Calculated properties

LDA predicts that the (10-10) Al5Si surface (P-62m, #189) (16.9-Å-thick slab) has a D(E) averaged from about 0.2 eV below to about 0.2 eV above EF of 0.425 states/eV per atom.
r2SCAN+SOC gives Au_Zn (10-fold site) in ZrCu2Zn10 (P-1, #2) (site fraction 1/20) a D(E) averaged from about 0.4 eV below to about 0.4 eV above EF of 0.294 states/eV per atom.
r2SCAN gives La2OS2 (Cmc21) a CBM effective mass of 0.67 m0.
mBEEF gives the (010) Au2Zn3 surface (Fdd2, #43) (13.2-Å-thick slab) a workfunction of 4.64 eV.
r2SCAN gives Na_Zr in ordered Zr0.5Ti0.5Au3 (C2/m, #12) (site fraction 1/4) a D(E) averaged from about 0.4 eV below to about 0.4 eV above EF of 0.576 states/eV per atom.
HSE06 gives Pb_Al in LiZn2AlO4 (I-42m, #121) (site fraction 1/5) a theoretical energy of the lowest unoccupied state relative to the highest occupied state of 0.929 eV, a cell spin magnetic moment of 1 Bohr magnetons and a largest local magnetic moment (spin contribution) of 0.172 Bohr magnetons.
r2SCAN predicts that neutral N_i in MgCo (Fd-3m, #227) (periodic cell with 24 atoms) (remark: doubtful) has a cell spin magnetic moment of 20.16 Bohr magnetons.
HSE12s predicts that the (11-20) TaCoNiSi3 surface (R3m, #160) (5.8-Å-thick slab) has a workfunction of 4.49 eV.
PBEsol+U gives F_N (site 1 of 2) in Ti4CN3 (Cmmm, #65) (16.7% F-doped) a D(E) averaged from about 0.4 eV below to about 0.4 eV above EF of 0.363 states/eV per atom.
PBEsol predicts that Ni5Co5Cu (Cm) has an average distance between Cu and its 12 nearest neighbours of 2.468 Å and an average distance between Co and its 12 nearest neighbours of 2.453 Å.
r2SCAN gives Se_O (site 7 of 9) in delta-SrSiO3 (site fraction 1/18) a ΔE_sub of 4.81 eV.
HSEsol predicts that Al_Si (9-fold site) in ScRh3Si7 (R-3c, #167) (site fraction 1/28) has a D(E) averaged from about 0.4 eV below to about 0.4 eV above EF of 0.062 states/eV per atom.
PBEsol predicts that ZnTiO3 (Cmc21) has a lowest optical phonon frequency at Γ (imaginary shown as negative) of 47.72 cm⁻¹.
r2SCAN predicts that the (101) Ba2LaRh surface (P4/nmm, #129) (8.0-Å-thick slab) has a theoretical Eg of 0.00 eV.
PBEsol gives the (110) Fe4CoPd2Ni surface (P4mm, #99) (9.4-Å-thick slab) a net magnetization of 1.81 Bohr magnetons per atom.
r2SCAN predicts that neutral Va_Sn (2-fold site) in CaFeSn3 (I4mm, #107) (pure-element reservoirs, 25-atom supercell) has a formation energy E_f of 0.40 eV.